Computed values

## Cu₂HgSnTe₄ in I4̄
Boltzmann transport in two models of scattering (r2SCAN's bands fitted to HSE06's, with spin-orbit coupling) results
two-signed Seebeck coefficient S (T = 300 K): -107 uV/K

## La₂BiO₂ in Cmce, temperature: 300, bands: hse06, doping: 20
Boltzmann transport in two models of scattering (r2SCAN's bands fitted to HSE06's, with spin-orbit coupling) results
two-signed Seebeck coefficient S (T = 300 K): -268 uV/K

## SbS in P3̄m1
Boltzmann transport in two models of scattering (r2SCAN's bands fitted to HSE06's, with spin-orbit coupling) results
two-signed Seebeck coefficient S (T = 300 K): 0.0 uV/K

## Ni₃Hf₇S₁₄ in P3̄, temperature: 300, bands: hse06, doping: 20
Boltzmann transport in two models of scattering (r2SCAN's bands fitted to HSE06's, with spin-orbit coupling) results
two-signed Seebeck coefficient S (T = 300 K): -286 uV/K

## GaSn₂Bi in I4̄2d
Boltzmann transport in two models of scattering (r2SCAN's bands fitted to HSE06's, with spin-orbit coupling) results
two-signed Seebeck coefficient S (T = 300 K): -19 uV/K

## AgCuHgSnTe4 in I-4
Boltzmann transport in two models of scattering (r2SCAN's bands fitted to HSE06's, with spin-orbit coupling) results
two-signed Seebeck coefficient S (T = 300 K): -155 uV/K